First-principles data

H2O adsorption on Ge(100)-2×1 with a single H on each atom of every dimer, coverage 0.78 per nm², intact by rev-vdW-DF2//r2SCAN+rVV10 (remark: not checked against measurements) -> adsorption energy (negative if bound) -0.21 eV
gaseous OsBr, name: osmium monobromide by r2SCAN-D4//ωB97X-D3(BJ) (remark: not checked against measurements; includes a large, rough spin-orbit shift) -> vertical ionization energy 8.46 eV, adiabatic ionization energy 8.45 eV, vertical electron affinity 1.65 eV, adiabatic electron affinity 1.84 eV
wurtzite GaN with 8.33% Y on the cation sublattice, (0001) film at -3% biaxial strain, one quasi-random Ga44Y4N48 cell, uniform polarization reversal through the layered hexagonal structure by GGA-PBEsol -> spontaneous polarization (half the charge switched along c) 140.6 μC/cm²
amorphous In-Ga mixed oxide with a molar In-to-Ga ratio of 1:2, O atom (bonded to 2 In and 2 Ga; 3.04 Å from the defect) at interstitial H (charge +1; as a hydroxyl; nearest metals Ga at 2.3 Å, In at 2.5 Å, Ga at 2.7 Å, Ga at 2.8 Å and In at 3.1 Å) by r²SCAN (remark: not checked against measurements; a learned potential made the glass; without the cell's charged background, about 0.2 eV higher per unit of positive charge; with the core hole its sign may differ) -> initial-state O 1s binding-energy shift (relative to its element's mean in the defect-free film) -0.02 eV, initial-state O 1s binding-energy shift (relative to the same atom without the defect) 0.16 eV
orthorhombic LaAuAl in #62, r2SCAN structure, axes b < c < a by HSE -> ballistic conductance per area (across the (001) plane) 0.344 ×10¹⁵ S/m², ballistic conductance per area (across the (100) plane) 0.415 ×10¹⁵ S/m², ballistic conductance per area (across the (010) plane) 0.444 ×10¹⁵ S/m², ballistic conductance per area (across the (110) plane) 0.432 ×10¹⁵ S/m², ballistic conductance per area (across the (101) plane) 0.395 ×10¹⁵ S/m², ballistic conductance per area (across the (011) plane) 0.417 ×10¹⁵ S/m²
monoclinic HfO2, K-for-Hf substitution by HSE (remark: the host's gap may be too narrow) -> transition level above valence band (+1/0) 0.42 eV, transition level below conduction band (+1/0) 5.26 eV, transition level above valence band (0/-1) 1.26 eV, transition level below conduction band (0/-1) 4.42 eV, transition level above valence band (-1/-3) 1.65 eV, transition level below conduction band (-1/-3) 4.03 eV
a-In-Ga-Zn-O (In:Ga:Zn = 3:1:2) containing an O_i defect, at a site where it rests at charge 0 as a peroxide ion, with O bonded to Zn at 2.16 Å, In at 2.21 Å, In at 2.40 Å, and O bonded to In at 2.12 Å, In at 2.25 Å, Fermi level at the conduction band minimum, against ½O2 by DD-PBE0 (remark: a learned potential made the glass; not checked against measurements, and a related check on crystals missed; a single hole may be bound too weakly; one site in one model; includes a lasting rearrangement of the glass) -> formation energy (charge -1) -0.18 eV
InGaZnO4 in the amorphous phase, O atom (of a hydroxyl; neighbours Ga at 1.87 Å (which has 5 O), In at 2.09 Å (6 O); H at 0.995 Å; 1.0 Å from the defect) at an O vacancy holding two H (charge +2; as one H on metal and a hydroxyl; the missing O was bonded to 2 In, 1 Ga and 1 Zn; nearest metals In at 2.0 Å, Zn at 2.1 Å, Ga at 2.3 Å, In at 2.8 Å and Zn at 3.2 Å) by r2SCAN ΔSCF (remark: a learned potential made the glass; without the cell's charged background, about 0.2 eV higher per unit of positive charge) -> core-level O 1s binding-energy shift (relative to its element's mean in the defect-free film) 1.55 eV
OH-terminated wz-CoO(0001), 5.7 bridge-bonded OH per nm², a model for cobalt's native oxide, pyridine adsorbed, 1.40 nm² cell, gas at 10 Pa by transition-state theory on r2SCAN+rVV10 (remark: not checked against measurements; includes a rearrangement of the surface) -> log10 of the equilibrium fractional coverage by the intact molecule, ignoring reactions (250 °C) -1.6
4L-WSe2 in the AbA-BcB-AbA-BcB configuration, sites lettered from the bottom, anions in capitals by LDA (remark: not checked against measurements; the LDA lacks long-range dispersion) -> interlayer binding energy (per interface) 12.45 meV/Å²
amorphous InGaZnO4 capped with amorphous Al2O3, Ga atom (bonded to 5 O at 1.87 to 2.03 Å; 5.6 Å into the amorphous InGaZnO4 from the interface) in a stack by HSE (remark: one small model of the interface) -> intrinsic-atomic-orbital (IAO) charge of Ga (ground state) 1.02 e
isolated W adatom on Cu(110) by transition-state theory on r2SCAN+rVV10 (remark: this method missed its lab check on barriers; the adatom is metastable, as it's lower once it enters or rearranges the surface; functionals disagree on its spin; the prefactor is assumed, and may be tenfold off) -> rate per path of exchange with a surface atom (25 °C) 6e+10 s⁻¹, rate per path of exchange with a surface atom (100 °C) 1.3e+11 s⁻¹
Al on Zr's site in a stack of orthorhombic Hf0.5Zr0.5O2 between W(001) electrodes with 6.0 more O per nm², 3.1 Å from the electrode's outer plane at interface 1, in the orthorhombic Hf0.5Zr0.5O2, at a site bonded to 7 O, 7.5×10¹³ per cm² by HSE (remark: one site in one model; a hybrid's energy for a metal is a doubtful reference; not checked against measurements) -> formation energy at the electrode's Fermi level (against fcc Al and hcp Zr) 1.76 eV
the reaction CHNH* → HCN* + H* on W(110) by RPBE//rev-vdW-DF2 -> activation barrier from the adsorbed reactant 1.00 eV
amorphous Ga-Zn oxide (Ga:Zn = 5:1), O atom (bonded to 3 Ga; 3.44 Å from the defect) at interstitial H (charge -1; as H on metal; nearest metals Ga at 1.7 Å, Ga at 2.0 Å, Ga at 2.2 Å, Ga at 2.7 Å and Ga at 2.9 Å) by r²SCAN (remark: such values missed their lab check; a learned potential made the glass; usually not the lowest form at this charge; the sign means little, as η is near 1) -> quadrupole coupling C_Q of ¹⁷O 5.52 MHz, field-gradient asymmetry η 0.95
gas-phase dissociative ionization e⁻ + SiH3(OiPr) → SiH3 + OiPr⁺ (rearranged) + 2 e⁻ by PBE0-D3(BJ)//ωB97X-D3(BJ) (remark: not checked against measurements) -> thermochemical threshold energy at 0 K 10.12 eV
the gas-phase dissociative ionization e⁻ + SnCl4(thf) → SnCl4⁺ + THF + 2 e⁻, thf: tetrahydrofuran by B2GP-PLYP-D3(BJ)//ωB97X-D3(BJ) (remark: not checked against measurements) -> thermochemical threshold energy at 0 K 11.85 eV
electron attachment to an isolated Cr(PF3)3 molecule with dissociation into neutral Cr(PF3)2 and the PF3⁻ anion by PBE0-D3(BJ)//ωB97X-D3(BJ) (remark: not checked against measurements; a ground state's spin is unsure) -> thermochemical threshold energy at 0 K 1.38 eV
gas-phase ion-pair formation e⁻ + SiCl2(thf) → SiCl2⁻ + THF⁺ + e⁻, thf: tetrahydrofuran by PBE0-D3(BJ)//ωB97X-D3(BJ) (remark: not checked against measurements) -> thermochemical threshold energy at 0 K 8.57 eV
amorphous SiO2 with a methylated surface, used as a model of SiOCH, having 2.8 Si-CH3 and 1.4 OH per square nanometer, reaction O-H* + Hf(NMe2)4 → O-Hf(NMe2)3* + HNMe2 (Hf(NMe2)4 = tetrakis(dimethylamido)hafnium) at a full inhibitor layer of butylphosphonic acid (bound by BuPO3H2 + OH* → PC4H10O3* + H2O; 0.7 per nm²), 1.45 nm² cell by ωB97M-V//r2SCAN+rVV10 (remark: not checked against measurements; one patch of a glass that a learned potential made; the slab may have a lower form) -> reaction energy (from the separated reactants to the adsorbed products) -1.88 eV, reaction energy (from the separated reactants to the separated products) -1.02 eV
gas-phase dissociative electron attachment e⁻ + n-Si4H10 → SiH3SiH2SiH2⁻ + SiH3, parent molecule: tetrasilane by r2SCAN-D4//ωB97X-D3(BJ) (remark: not checked against measurements) -> thermochemical threshold energy at 0 K 1.04 eV
2×1-reconstructed Si(001), otherwise H-terminated, reaction H* + Cl* → HCl(g) (recombinative desorption) at the two atoms of one dimer (Si-H and Ge-Cl), 2.36 nm² cell by rev-vdW-DF2//r2SCAN+rVV10 (remark: not checked against measurements) -> reaction energy (to the separated products) 2.23 eV, reaction energy (to the adsorbed products, before desorption) 2.13 eV, desorption energy of the gaseous product 0.10 eV
splitting of GeH2(AsH3)⁺ in vacuum into neutral GeH2 and the AsH3 cation by ωB97M-V//ωB97X-D3(BJ) (remark: not checked against measurements) -> dissociation energy at 0 K 2.66 eV
antipolar orthorhombic (Pbca) ZrO2 with La on 6.25% of the cation sites, Ti on 3.12% of the cation sites and compensating vacancies on 1.56% of the O sites, stress-free, one quasi-random Zr29La2TiO63 cell by GGA-PBEsol (remark: not checked against measurements) -> theoretical band gap (counting any defect levels) 3.12 eV
diamond cubic Si, complex formed by an O interstitial defect and a Zn substitutional, charge -1, spin 1/2, about Cs symmetry by PBEsol on HSE06 geometries -> net spin on all the O atoms 0.03 electrons, net spin on all the Si atoms 0.85 electrons, net spin on all the Zn atoms 0.11 electrons
alpha-Al2O3, N interstitial defect, charge -1, C1 symmetry, local vibrational mode: the highest of 2, mainly a stretch of O-N by PBEsol at r2SCAN's lattice (remark: its lab check passed, but had no case like this) -> harmonic wavenumber 1003 cm-1
polar orthorhombic (Pca21) ZrO2 with Ca on 3.12% of the cation sites and compensating vacancies on 1.56% of the O sites, (001) film at +3% biaxial strain, one quasi-random Zr31CaO63 cell by r2SCAN+rVV10 (remark: not checked against measurements) -> lattice constant a 5.431 Å, lattice constant b 5.217 Å, lattice constant c 5.019 Å
[Fe(C2H8N2)(H2O)4]²⁺(aq), octahedral, quintet, ligand bound by 2 amine N; ligand, in any protonation state: ethylenediamine by B3LYP-D4/C-PCM with no outer waters -> O-H bond length of the most positive H 0.971 Å, zero-point energy 553.8 kJ/mol, coordination number of Fe 6
gaseous CoS, name: cobalt monosulfide by ωB97M-V//ωB97X-D3(BJ) -> Co 3d share of the orbital emptied by vertical ionization 72 %, Co 4s share of the orbital emptied by vertical ionization 23 %, S 3p share of the orbital emptied by vertical ionization 4 %, root-mean-square radius of the orbital emptied by vertical ionization 1.1 Å
ZB GaAs, complex formed by an As monovacancy and a N-for-As substitution, charge -1 by r²SCAN (remark: such values missed their lab check, which had only other elements; one k-point can split like atoms by about 0.3 eV) -> initial-state Ga 2p binding-energy shift from the perfect crystal (one atom 4.0 Å from the defect's centre) 0.11 eV, initial-state Ga 2p binding-energy shift from the perfect crystal (one atom 4.2 Å from the defect's centre) -0.32 eV, initial-state Ga 2p binding-energy shift from the perfect crystal (one atom 4.3 Å from the defect's centre) -0.42 eV, initial-state Ga 2p binding-energy shift from the perfect crystal (one atom 6.0 Å from the defect's centre) -0.37 eV, initial-state Ga 2p binding-energy shift from the perfect crystal (one atom 6.6 Å from the defect's centre) -0.37 eV
HfF4(100) facet, reaction Hf* + 4 F* + 2 C2H6(g) → Hf vacancy + HfF2(C2H5)2(g) + 2 HF(g) at a top Hf atom (originally bonded to 6 F), 1.52 nm² cell by ωB97M-V//r2SCAN+rVV10 (remark: r2SCAN+rVV10 missed its lab check on which materials etch) -> overall reaction energy per atom removed 8.43 eV
extra Al atom in FSG dielectric (SiOF) (7% F), charge 0, mean over cells by DD-PBE0 on r2SCAN geometries (remark: not checked against measurements; the glass is a bond-switching model; charge or spin leaves the guest in some cells) -> barrier to migrate 10 Å from its lowest site 2.72 eV